amorphous InGaZnO4 cooled from the melt at 270 K/ps, O atom (bonded to 1 In, 1 Ga and 1 Zn; to 2 In, 1 Ga and 1 Zn without the defect; 3.21 Å from the defect) at interstitial H (charge +1; as a hydroxyl; nearest metals Zn at 2.6 Å, Zn at 2.6 Å, Zn at 2.7 Å, In at 2.9 Å and Ga at 3.1 Å)
functional: HSE06 on r²SCAN geometries
remark: such values missed their lab check; a learned potential made the glass
quadrupole coupling C_Q of ¹⁷O: 2.93 MHz